[DFT (r2SCAN)] 4H-zinc sulfide: median energy of the optical transitions = 6.842 eV
[DFT (PBEsol)] orthorhombic yttrium sulfide [Fddd]: median energy of the optical transitions = 5.399 eV
[WC] trigonal sodium lanthanum arsenide Na3LaAs2 [P-3m1]: median energy of the optical transitions = 2.726 eV
[DFT (LDA)] trigonal Zr2HfS4Se2 [P-3m1]: median energy of the optical transitions = 2.740 eV
[DFT (r2SCAN)] tetragonal Al2Ga2NAs3 [P-4m2]: median energy of the optical transitions = 4.873 eV
[DFT (PBEsol)] orthorhombic magnesium zinc gallium oxide MgZnGa4O8 [Amm2], keeping the MgZnAl4O8 lattice: median energy of the optical transitions = 10.28 eV
[WC] K2NiF4-type ZrBa2O4, [001] axis strained by +3%, remaining dimensions unchanged: median energy of the optical transitions = 7.766 eV
[DFT (PBEsol)] tetragonal francium nickel hydride Fr2NiH4 [I4/mmm]: median energy of the optical transitions = 6.209 eV
[DFT (r2SCAN)] monoclinic silver phosphide Ag3P11 [Cm], +2% (100) biaxial strain: median energy of the optical transitions = 4.198 eV, energy relative to the unstrained cell = 5.781 meV/atom, mean in-plane stress, positive in tension = 2.247 GPa
[Hartree-Fock] orthorhombic sodium cadmium bromide Na2CdBr4 [Cmmm], uniaxially strained by -0.75% along [001]: median energy of the optical transitions = 16.66 eV
[G0W0+BSE] cubic Cs3SF [Pm-3m], keeping the Rb3SF lattice: median energy of the optical transitions = 8.356 eV
[r2SCAN+rVV10] orthorhombic Ta2LuYN4O2 [Fmm2], keeping the LaLuTa2N4O2 lattice: median energy of the optical transitions = 5.007 eV
[optPBE-vdW] tetragonal ordered Si0.5Ge0.5O2 [I-4]: median energy of the optical transitions = 11.57 eV
[DFT (PBEsol)] monoclinic CuScS2O8 [C2/m]: median energy of the optical transitions = 9.639 eV
[HSE06+BSE] hexagonal GaNaAsH [P63mc], keeping the NaGaPH lattice: median energy of the optical transitions = 4.195 eV
[DFT (r2SCAN)] orthorhombic Mg2BeSeTe2 [Imm2], -2.4% (010) biaxial strain: median energy of the optical transitions = 5.859 eV, energy relative to the unstrained cell = 8.136 meV/atom, mean in-plane stress, positive in tension = -1.984 GPa
[rev-vdW-DF2] orthorhombic gallium niobium fluoride GaNbF8 [Amm2], keeping the InNbF8 lattice: median energy of the optical transitions = 9.079 eV
[rev-vdW-DF2] N [P63/mmc], at 1 GPa: median energy of the optical transitions = 10.79 eV
[DFT (r2SCAN)] trigonal Cd6Zn2S7Se [P3m1]: median energy of the optical transitions = 6.178 eV
[MS0] BAsH5Br [Cmc21]: median energy of the optical transitions = 9.258 eV
[mBJ] Na2Li2TiS2O2 [C2/m], at 16 GPa: median energy of the optical transitions = 5.349 eV
[WC] YbFCl [P4/nmm]: median energy of the optical transitions = 8.223 eV
[TM] Ta2O5 [C2/m], at 6 GPa: median energy of the optical transitions = 6.731 eV
[DFT (r2SCAN)] tetragonal AgBaPO4 [I-4]: median energy of the optical transitions = 11.00 eV